HSE06-D3(BJ)//r2SCAN+rVV10 run on Ge(100)-(2×1), with one Br on each dimer atom, etch step (*Ge)2GeBr2 + Br(g) → (*Ge)GeBr3 + *Ge• (Br• breaking the Ge-Ge back bond; once the site has reacted with 1 Br2), 1.28 nm² cell (remark: not checked against measurements; includes the strain of a crowded layer; one ligand starts as a bridge to another atom; without the halogen atom's spin-orbit coupling) finished: adsorption energy before reaction (negative if bound) = -0.45 eV
RPBE//r2SCAN+rVV10 run on α-cristobalite SiO2(101) with a single-silanol density of 4.9 nm⁻², reaction O-AlMe(OH)* + H2O → O-Al(OH)2* + CH4 (co-reactant's ligand exchange; following O-H* + AlMe3 → O-AlMe2* + CH4 and then O-AlMe2* + H2O → O-AlMe(OH)* + CH4; the grafted Al is bonded to one O and one OH of the surface), cell area 1.63 nm² (remark: not checked against measurements; includes a rearrangement of the surface) finished: reactant adsorption energy (negative if bound) = -0.74 eV
RPBE//r2SCAN+rVV10 run on Si(110) whose outermost Si atoms each hold one H, reaction Si-H* + SiH3(NiPr2) → Si-SiH3* + HNiPr2 (ligand exchange on a hydrogen-ended surface), 1.25 nm² supercell (remark: not checked against measurements) finished: adsorption energy before reaction (negative if bound) = 0.29 eV, ΔE_rxn from the separated reactants to the separated products = 0.06 eV, reaction energy to the adsorbed product state, referenced to the separated reactants, before desorption = 0.43 eV, E_des (product) = -0.37 eV